We ran PW91 on a (101̄0)-oriented slab of niobium mononitride (thickness ≈ 8 Å) and found that its DOS within ~0.2 eV of EF is 0.469 states/eV per atom.
We ran PBE+D3(BJ) on a 2D form of O1-cobalt dioxide (layer number N = 1) and found that its DOS within ~0.2 eV of EF is 0.710 states/eV per atom, its spin polarisation of the electronic states near the Fermi level is -89.75 % and its largest local magnetic moment (spin contribution) is 0.760 Bohr magnetons.